DFT results

## Ir_2 adsorbed on O-for-N substituted TiN(111) (the next N layer fully replaced by O), lowest flat-lying form
r²SCAN+rVV10 results
remark: an idealized termination
closest Ir···Ir contact within the cluster: 2.29 angstrom
nearest-neighbor distance to a surface O atom: 1.96 angstrom
Bader charge transfer from the cluster to the support (positive when the cluster loses electrons): 0.15 e
Hirshfeld-partitioned net spin moment on the supported cluster: 2.8 μB
E_adh (vs. isolated cluster at its as-adsorbed geometry, positive if bound): 2.26 eV

## Ir_n (n = 2) on an α-cristobalite SiO₂(101) slab carrying 4.9 surface NH₂ groups/nm², lowest flat-lying form
r²SCAN+rVV10 results
remark: may include a change of the surface itself; the surface is metastable, as it has a lower form
closest Ir···Ir contact within the cluster: 2.32 angstrom
nearest-neighbor distance to a surface N atom: 2.13 angstrom
Bader charge transfer from the cluster to the support (positive when the cluster loses electrons): -0.31 e
Hirshfeld-partitioned net spin moment on the supported cluster: 1.9 μB
E_adh (vs. isolated cluster at its as-adsorbed geometry, positive if bound): 2.90 eV